Relaxed structures from a DFT study of the reaction SiH2Cl2* → SiH2Cl* + Cl* on Si-terminated tetragonal WSi2(112) precovered with 8.0 Cl per nm²

They can include metastable forms and reference structures, such as a clean host or a free molecule. Learned potentials proposed many of the starting structures, and made any amorphous part.

A slab (Cl10Si60W24), relaxed in rev-vdW-DF2 with the first 48 atoms held:
94
Lattice="12.8777 0 0 -3.2607 9.6582 0 0 0 27.5" pbc="T T F"
Si 3.079 3.092 6
Si 9.518 3.092 6
Si -0.154 6.311 6
Si 6.285 6.311 6
Si 3.051 9.531 6
Si 9.49 9.531 6
Si 5.51 2.3 6.67
Si 11.949 2.3 6.67
Si 2.276 5.519 6.67
Si 8.715 5.519 6.67
Si -0.957 8.739 6.67
Si 5.482 8.739 6.67
W 1.479 1.485 7.322
W 7.918 1.485 7.322
W 4.685 4.705 7.322
W 11.124 4.705 7.322
W 1.451 7.924 7.322
W 7.89 7.924 7.322
Si 3.887 0.671 7.973
Si 10.326 0.671 7.973
Si 0.654 3.89 7.973
Si 7.093 3.89 7.973
Si 3.86 7.109 7.973
Si 10.299 7.109 7.973
Si 3.085 3.098 8.643
Si 9.524 3.098 8.643
Si -0.148 6.317 8.643
Si 6.29 6.317 8.643
Si 3.057 9.537 8.643
Si 9.496 9.537 8.643
W 5.493 2.283 9.294
W 11.932 2.283 9.294
W 2.26 5.503 9.294
W 8.699 5.503 9.294
W -0.973 8.722 9.294
W 5.465 8.722 9.294
Si 1.462 1.468 9.946
Si 7.901 1.468 9.946
Si 4.668 4.688 9.946
Si 11.107 4.688 9.946
Si 1.435 7.907 9.946
Si 7.874 7.907 9.946
Si 3.893 0.676 10.616
Si 10.332 0.676 10.616
Si 0.66 3.896 10.616
Si 7.099 3.896 10.616
Si 3.866 7.115 10.616
Si 10.304 7.115 10.616
W -0.166 6.312 11.238
W 9.485 9.513 11.246
W 3.095 3.082 11.289
W 9.512 3.095 11.276
W 6.276 6.317 11.276
W 3.045 9.529 11.273
Si 11.984 2.288 11.861
Si 2.291 5.527 11.864
Si 8.712 5.538 11.886
Si -0.985 8.729 12.004
Si 5.476 8.732 11.971
Si 5.469 2.284 12.053
Si 7.872 1.53 12.589
Si 4.697 4.686 12.714
Si 11.125 4.68 12.727
Si 1.42 7.896 12.688
Si 1.476 1.451 12.809
Si 7.888 7.973 12.804
W 0.655 3.92 13.117
W 10.365 0.738 13.151
W 7.168 3.932 13.171
W 3.823 7.104 13.151
W 10.307 7.115 13.203
W 3.948 0.644 13.266
Si 9.553 3.078 13.841
Si 6.518 6.225 13.792
Si -0.211 6.284 13.81
Si 2.948 3.248 13.856
Si 3.044 9.44 13.872
Si 9.482 9.557 13.851
Si 12.05 2.362 14.483
Si 8.954 5.422 14.521
Si 2.062 5.776 14.478
Si 8.507 0.267 14.698
Si 4.577 2.155 15.132
Cl 5.216 6.915 15.356
Cl 6.416 3.227 15.461
Si -1.907 7.763 15.496
Cl -0.176 9.207 15.46
Cl 11.948 2.464 16.561
Cl 8.619 5.324 16.591
Cl 2.252 5.634 16.551
Cl 8.355 0.566 16.754
Cl -1.029 6.409 16.84
Cl 9.703 8.803 16.818
Cl 4.01 2.124 17.121
